formula & system & theory & Φ at 0.8 adsorbates per nm² [eV] & average QTAIM (Bader) charge per adsorbate at 0.8 nm⁻² [e] & Φ at 5.0 adsorbates per nm² [eV] & average QTAIM (Bader) charge per adsorbate at 5.0 nm⁻² [e] & Φ at 6.7 adsorbates per nm² [eV] & average QTAIM (Bader) charge per adsorbate at 6.7 nm⁻² [e] \\
\hline
an adlayer of atomic N on Ir(100) & 1.19 nm² cell & rev-vdW-DF2 & 5.82 & -0.81 & 5.79 & -0.76 & 5.80 & -0.76 \\